Calculations on the N interstitial (N_i) in quartz (O2Si) [P3_221, trigonal] (charge 0, C1 symmetry, local vibrational mode: the only one, mainly a stretch of O-N) with HSE06 at r2SCAN's lattice (remark: its lab check passed, but had no case like this; may lie within the host's longitudinal optical band) yield a harm. freq. of 1361 1/cm.

Calculations on the band of the rock of SiH2 bonded to Si (mixed with the wag of SiH2 bonded to Si; one mode per cell) at the reacting site after the step Si2H6(g) → Si2H5* + H* (at the two atoms of one dimer (bare Si and bare Si)) on bare silicon (001) surface with a 2×1 reconstruction (cell area 2.4 nm²) with rev-vdW-DF2 (remark: the product may have lower forms) yield a harm. freq. of 495 1/cm.